First-principles data

We ran DFT (r2SCAN) on W-doped Σ5 (001) twist grain boundary in fcc Rh (Γ = 1/0.72 atoms/nm²) (remark: not checked against measurements) and found that its FS segregation energy with the solute in its most stable site on either fracture surface, substitutional site in bulk Rh as zero (negative = bound) is -0.41 eV.